We ran r²SCAN on a boron interstitial in AlNTi2 (P63/mmc, no. 194) (most favorable position, B surrounded by 3 Al and 6 Ti atoms) and found that its B Bader charge is -2.70 e and its volume of the B atom's Bader basin is 19.4 Å³.
We ran r²SCAN on a hydrogen interstitial next to a vacant nitrogen site in hexagonal boron nitride (experimental lattice constants, q = 0) (remark: the vacancy's electrons may be shared out unevenly) and found that its mean Bader charge per atom for 2 B atoms lying 3.9 Å from the defect center is 2.21 e.
When substitutional B on the Ni site in amorphous Ni55W45 (arithmetic mean over sites) is calculated with r²SCAN (remark: a learned potential made the glass), the net Bader charge of B is -0.69 e, the V_B(B) is 9.3 Å³, the m_B is 0 Bohr magnetons and the shortest B–X distance (X = any atom) is 2.13 Å.
We ran r²SCAN on r²SCAN+rVV10 geometries on a B atom (in BCl2; bonded to 2 Cl, and to C of the surface) of reacted BCl3 (split into CH3BCl2 (with CH3 from the slab, with no bond to the surface) and Cl (on Si)) on OSiMe3- and OH-terminated amorphous SiO2 (2.1 and 2.1 per nm², respectively) (at a coverage of 0.69/nm²) (remark: one small patch, and a learned potential made the glass; the surface is metastable, as it has a lower form; other products may be lower) and found that its ground-state Bader charge of B is 2.04 e, its B Bader charge (core-hole state, incl. hole charge) is 0.46 e and its change in adsorbate Bader electron population from the ground state to the core-hole state (overestimates electron transfer) is 1.06.